compound  symmetry  theory  result
orthorhombic Rb2OSeCl4  Cmcm  r2SCAN+rVV10  formation energy from the elements -1.48 eV atom⁻¹
triclinic Ga2RaSiSe6  P1  r2SCAN+rVV10  average QTAIM charge of Ra 1.57 e; average QTAIM charge of Ga 1.06 e; average QTAIM charge of Si 2.23 e; average QTAIM charge of Se -0.99 e
K2NpZr2S6  C2/m  r2SCAN+rVV10  S 3p orbital occupancy per atom 4.7; band center ε_3p − E_F of occupied S states -4.05 eV
ZnCo2F6  P-31m  r2SCAN+U  B/G 2.80; longitudinal elastic wave velocity (v_l) 5.81 km/s; shear wave velocity 2.86 km/s; average speed of sound 3.21 km/s; Debye temperature θ_D 425 K; minimum lattice thermal conductivity κ_min 1.3 W/(m K)
tetragonal Ga3IrSc4  P4/mmm  DFT-r2SCAN  ρλ along the worst axis 29.0 ×10⁻¹⁶ Ω m²
CH4LiO3P  P21/c  r2SCAN+rVV10 shifted to the HSE06 gap  n_∞ 1.52; electronic dielectric constant 2.32; index of refraction n for 589 nm light 1.53; long-wavelength Δn 0.034; birefringence Δn at 589 nm 0.034; V_d 77
As2Se3  P-1  r2SCAN+rVV10  m_h* at 2° from [101] 0.56 m_0; hole effective mass at 12° from the normal to the ac plane 1.1 m_0; hole effective mass m_h* at 21° from [100] 2.8 m_0
monoclinic UCr2Na3Se6  C2/m  DFT-r2SCAN  volume 22.8 Å3/atom
rhombohedral FeSn3P6O24  R3  r2SCAN+U  electron effective mass 5.70 m_0
rhombohedral AgCuPtPd  R3m  DFT-r2SCAN  density of states at the Fermi level with spin-orbit coupling 0.42 per eV per atom
orthorhombic LaSe2S  Cmcm  r2SCAN+rVV10  Fermi-level DOS projected onto La 5d orbitals (per eV per La atom) 0.015; Fermi-level DOS projected onto La 4f orbitals (per eV per La atom) 0.013; Fermi-level DOS projected onto Se 4p orbitals (per eV per Se atom) 0.29; Fermi-level DOS projected onto S 3p orbitals (per eV per S atom) 0.018
C13H19N3S2  P-1  r2SCAN+rVV10  formation energy from the elements -0.05 eV atom⁻¹